Simulation summary

CrB-type tantalum monoboride, single-crystalline, (100) top surface, in-plane current with I ⟂ [001], specularity parameter p = 0 at all surfaces
functional: r²SCAN + a Boltzmann size-effect model
remark: not checked against measurements; its bulk resistivity comes from a calculation that missed its lab check
resistivity at 295 K for a film thickness of 5 nm: 18.1 micro-ohm cm
resistivity at 295 K for a film thickness of 10 nm: 13.4 micro-ohm cm
resistivity at 295 K for a film thickness of 20 nm: 10.8 micro-ohm cm

gaseous GeMe3(Me-amd)⁺, doublet, cation of: (N,N'-dimethylacetamidinato)trimethylgermane
functional: ωB97X-D3(BJ)
q_Hirshfeld(Ge): 0.48 e
charge per CH3 ligand (Hirshfeld): -0.03 e
Hirshfeld charge on the N,N'-dimethylacetamidinato ligand: 0.58 e
unpaired spin population on germanium from Hirshfeld analysis: 0.01
spin population (Hirshfeld) of each Me ligand: 0
Hirshfeld spin population on the N,N'-dimethylacetamidinato ligand: 0.98

clean Si(001)-(2×1) with one top-layer As neighbour that is not bonded to the reaction site, at the nearest like site, reaction BH3(g) → BH2* + H* (dissociative adsorption) at the two atoms of one dimer (bare Si and bare Si), lateral cell area of 2.36 nm²
functional: r²SCAN+rVV10
d(B–Si) at the TS (bond formed): 1.98 Å
d(H–Si) at the TS (bond formed): 1.53 Å
transition-state interatomic distance of the B–H bond broken in the reaction: 1.89 Å
lower bound on ν‡ (imaginary mode, absolute value): 299 cm⁻¹

a-InGaO (In:Ga = 1:1), O atom (neighbours In at 2.00 Å (which has 4 O), In at 2.04 Å (5 O)), pristine, quenched model 4, 1 eV broadening, energies calibrated against the measured ZnO peak
functional: LAK with a full core hole on r²SCAN geometries
remark: such values missed their lab check; a learned potential made the glass
5th peak energy in O K-XANES (of 5 peaks): 545.1 eV

gas-phase dissociative attachment (e + Co(CO)(NO)(PF3) → NO⁻ + Co(CO)(PF3))
functional: r²SCAN-D4//ωB97X-D3(BJ)
remark: not checked against measurements; the double hybrid and the other functionals disagree
thermodynamic energy threshold E_thr at 0 K: 2.37 eV

sphalerite zinc(II) selenide, N-H pair (N_Se–H_i), charge 0, C3v symmetry, local vibrational mode: the 3rd highest of 4, 2-fold degenerate
functional: HSE06 at r²SCAN's lattice
harmonic wavenumber for a supercell of 64 lattice sites with single-k-point sampling: 522 cm⁻¹

α-AlF3(01-12) at its fivefold site, reaction Al* + 3 F* + NH3(g) → Al vacancy + AlF3(NH3)(g) at a top Al atom (originally bonded to 5 F), 1.92 nm² cell
functional: ωB97M-V//r²SCAN+rVV10
remark: not checked against measurements
overall reaction energy, normalized per atom removed: 3.67 eV

diamond (carbon), substitutional Ni dopant, spin state with total moment 3 μB for defect charge -1 and 2 μB for defect charge -2
functional: r2SCAN meta-GGA
remark: the carrier changes its orbital on the way; such barriers missed their lab check, and real ones can be far lower
Marcus barrier height for electron trapping at the defect with charge -1: 0.01 eV

unsupported 6-cation-layer HfO2 (-111) slab cleaved from the monoclinic P21/c phase, La-doped in the top cation layer, 2 La on Hf sites and 1 oxygen vacancy per 44 Å², unpassivated
functional: r²SCAN+rVV10
remark: this method missed its lab check
segregation energy relative to the film center (negative if favorable): -1.635 eV per La

an O vacancy near the interface of Si4O5N2 on Si(001), 0.3 Å into the amorphous Si4O5N2 from interface 1, total charge 0, reaction: Si-Si + HF → Si-F + H-Si
functional: r²SCAN+rVV10 + transition-state theory with a kT/h prefactor
remark: one path at one site in one model; not checked against measurements
log10 of the ZPE-corrected reverse rate constant in s⁻¹ at 125 °C: -19.6
log10 of the ZPE-corrected reverse rate constant in s⁻¹ at 400 °C: -6.1

Be-doped anatase TiO2 with 1 Be substituting for Ti and 1 oxygen vacancy per 16 formula units, stress-free P1 structure, lowest-energy arrangement identified
functional: r²SCAN+rVV10
remark: not checked against measurements
effective coordination number of Be: 3
maximum atomic displacement of Be relative to its ideal position: 0.78 Å
maximum atomic displacement of O relative to its ideal position: 0.45 Å

AlN, layered hexagonal, buckling suppressed by constraint, Sc dopant on 16.7% of cation sites, epitaxially strained to the (0001) plane of the wurtzite phase at -1% biaxial strain, single Al40Sc8N48 SQS
functional: r²SCAN+rVV10
mean Bader net atomic charge on aluminum: 2.52 e
mean Bader net atomic charge on scandium: 1.84 e
mean Bader net atomic charge on nitrogen: -2.41 e

aqueous cleavage of the Si-H bond of Si(SiH3)(PH2)(OH)-H (a cluster model of silicon with phosphorus) by water, associative pathway in pure water, 3 extra explicit H2O
functional: ωB97M-V/SMD//B3LYP-D4
remark: this method missed its lab check
contribution of the gas-phase electronic energy to Δ‡G at T = 25 °C: 60.8 kJ mol⁻¹
implicit solvation term in ΔG‡ (25 °C): 0.1 kJ mol⁻¹
contribution of the zero-point energy change to the free energy of activation at 25 °C: -5.2 kJ mol⁻¹
thermal contribution to the activation enthalpy (excluding zero-point energy) at 25 °C: -2.5 kJ mol⁻¹
-TΔS term in the Gibbs free energy barrier at 25 °C: 48.4 kJ mol⁻¹

Mg_i in amorphous Al2SiO5, q = 0, ensemble mean over amorphous models, lowest-energy site in each
functional: r2SCAN meta-GGA
remark: this method missed its lab check; a learned potential made the glass
shortest Mg–X distance (X = any atom): 2.00 Å

the gas-phase reaction TeHEt → TeH2 + C2H4
functional: ωB97M-V//PBE0-D3(BJ)
remark: not checked against measurements
ΔH(298 K) of reaction: 92.8 kJ mol⁻¹
Gibbs free energy of reaction at 298 K and 1 bar: 53 kJ mol⁻¹
Gibbs free energy of reaction at 500 K and 1 bar: 27 kJ mol⁻¹
Gibbs free energy of reaction at 700 K and 1 bar: 0.0 kJ mol⁻¹

the gas-phase dissociation Cr(PF3)2 → Cr(PF3) + PF3
functional: PBE0-D3(BJ)//ωB97X-D3(BJ)
remark: not checked against measurements
bond cleavage energy at 0 K: 0.32 eV